First-principles data

1. a free-standing (11-20) film of 10 cation layers cut from wurtzite (P63mc) AlN, bare: r2SCAN+rVV10 (remark: not checked against measurements; the k-mesh can miss a band edge) mean electron affinity χ of the two faces, referenced to the bulk conduction band minimum 1.30 eV
2. α-trisilicon tetranitride in P31c, no. 159, Ga replacing Si, on the 6c site with 4 N neighbours at a mean 1.73 Å: HSE06 hybrid DFT (remark: this charge state isn't settled) nearest-neighbour Ga–N distance, charge state 0 1.84 angstrom, off-center distance of the Ga dopant, charge state 0 0.07 angstrom, nearest-neighbour Ga–N distance, charge state -1 1.86 angstrom, off-center distance of the Ga dopant, charge state -1 0.03 angstrom, nearest-neighbour Ga–N distance, charge state -3 1.86 angstrom, off-center distance of the Ga dopant, charge state -3 0.05 angstrom
3. amorphous WO3 with 4.1 OH/nm² (model of the native oxide on W), reaction O-H* + Ru(tmm)(CO)3 → O-Ru(CO)3(tmm·H)* (Ru(tmm)(CO)3 = tricarbonyl(trimethylenemethane)ruthenium) at a full inhibitor layer of trimethoxy(propyl)silane (bound by Si(nPr)(OMe)3 + H* → SiC5H13O2* + CH4O; 2.0 per nm²), less one molecule per cell,, 1.46 nm² cell, gas at 10 Pa: transition-state theory on r2SCAN+rVV10 (remark: not checked against measurements; an unconfirmed saddle; one patch of a glass that a learned potential made; with estimated vibrations) Arrhenius activation energy at 250 °C, relative to the adsorbed state 0.86 eV, log10 of the attempt frequency for reaction from the adsorbed state in s⁻¹ at 250 °C 12.7, log10 of the rate constant from the adsorbed state in s⁻¹ at 250 °C 4.4, log10 of the rate constant of the reverse reaction in s⁻¹ at 250 °C 6.8, log10 of the site-normalised forward rate (s⁻¹) at 250 °C, reverse step neglected -2.2
4. In-Ga-Zn oxide (amorphous, 3:1:2 metal atomic ratio), O atom (bonded to 2 In, 1 Ga and 1 Zn; 3.45 Å from the defect) at interstitial H (charge -1; as H on metal; nearest metals Zn at 1.6 Å, Zn at 1.7 Å, Ga at 3.1 Å, In at 3.3 Å and In at 3.3 Å): LAK on r2SCAN geometries (remark: such values missed their lab check; a learned potential made the glass; usually not the lowest form at this charge) C_Q (e²qQ/h) of ¹⁷O 1.87 MHz
5. the reaction Hf(N(CH3)2)(NH3)* → Hf(N(CH3)2)* + NH3* on Hf/N-terminated HfN(100): rev-vdW-DF2 (remark: this method puts whole depositions too far uphill; the program warned about an electronic state) energy change of the surface reaction, each species adsorbed on its own 0.10 eV
6. Ru(tmm)(CO)2 adsorbed on Ru(10-11), tmm: trimethylenemethane: rev-vdW-DF2 shortest bond from adsorbate Ru to surface Ru 2.62 angstrom, smallest bond length between C of the adsorbate and Ru of the surface 2.04 angstrom, smallest bond length between O of the adsorbate and Ru of the surface 2.25 angstrom, max. C-C bond length (adsorbate) 1.47 angstrom, maximum Ru-C bond length within the adsorbate 2.38 angstrom, d(Ru–H) in the adsorbate 2.00 angstrom
7. InGaZnO4 (indium gallium zinc oxide) in P2/m, no. 10, F–H defect pair (F(i)–H(i)), Ga and Zn ordered in rows, charge +1, spin 1/2, about C1 symmetry, nucleus: Zn with 4 O at 1.96 to 2.02 Å, 2.02 Å from the atom with the most spin: PBEsol on HSE06 geometries (remark: a lower, rearranged state exists; the isotropic part lacks core polarization) isotropic part of the zinc-67 hyperfine coupling -11.6 MHz, ⁶⁷Zn anisotropic hyperfine constant b (A∥ = a + 2b) -1.93 MHz
8. α-quartz silicon(IV) oxide, C–P defect pair (C(Si)–P(Si)), charge +1, C1 symmetry, local vibrational mode: the 2nd highest of 4: HSE06 at r2SCAN's lattice (remark: its lab check passed, but had no case like this) harmonic frequency ω 1550 cm^-1
9. gaseous BiH2⁺, singlet, cation of: bismuth dihydride: ωB97X-D3(BJ) zero-point vibrational energy 0.293 eV
10. (010) surface of NiSi (indexed in Pnma with b as the shortest axis), initially clean, following adsorption of 0.9 chlorine atoms per nm², 1.13 nm² cell: r2SCAN+rVV10 (remark: the starting surface has a lower form) work function Φ 4.94 eV, shift in work function (ΔΦ) caused by the surface modification 0.16 eV
11. Br adatom on Al-terminated Al3Ti(110): detailed balance with unit sticking on rev-vdW-DF2 (remark: this method missed its lab check on binding energies) log10(k_des/s⁻¹) at 200 °C -20.0, log10(k_des/s⁻¹) at 300 °C -14.1, log10(k_des/s⁻¹) at 400 °C -10.0
12. second intermediate in the aqueous cleavage of the Si-O bond of Si(NHSiH3)(OSiH3)(OH)-OSiH3 (a cluster model of silicon oxynitride) by HF, 3 further explicit waters, etchant at 1 mol/L, associative path; at this point: adduct: B3LYP-D4/C-PCM Si–O distance to the leaving group 1.655 angstrom, new-bond length d(Si–F) 1.697 angstrom, angle subtended at the central atom by the added group and the leaving group 95 °
13. gas-phase dissociative electron attachment e⁻ + Hf(EtCp) → Hf + EtCp⁻: ωB97M-V//ωB97X-D3(BJ) (remark: not checked against measurements; an atom's spin-orbit lowering may be too small) thermodynamic threshold energy at 0 K 2.49 eV
14. the gas-phase silylation Pt(CH3)3Cp + SiH4 → Pt(SiH3)(CH3)3 + CpH: PW6B95-D3(BJ)//ωB97X-D3(BJ) (remark: not checked against measurements) enthalpy barrier at 298 K with respect to the free reactants on the singlet potential energy surface 132.3 kJ mol⁻¹
15. hydrogenated amorphous silicon carbonitride (a-SiCN:H, 21 at.% H, Si46N32C26H28 cell), reaction Si-N + H2O → Si-OH + H-N of one molecule with one Si-N bond, at one 1.79 Å bond picked as typical, with the attacked Si bonded to 4 N, and the leaving N to 3 Si at angles of 115° and 124° to the bond, at the transition state: r2SCAN+rVV10 (remark: the glass is a bond-switching model) partial charge of the attacked silicon from Bader analysis 2.99 e, Bader charge on the leaving N atom -2.16 e, net atomic charge of the molecule's O from Bader analysis -1.38 e, Bader effective charge of the H atom that undergoes transfer 0.55 e
16. gaseous BCl2(OtBu)⁺, doublet, cation of: (tert-butoxy)dichloroborane: ωB97X-D3(BJ) B–Cl distance (center to ligand) 1.710 angstrom, distance between the boron and oxygen atoms 1.424 angstrom, Cl–B–Cl angle 126 °, min ∠Cl-B-O 116 °, widest angle at boron between B–Cl and B–O bonds 118 °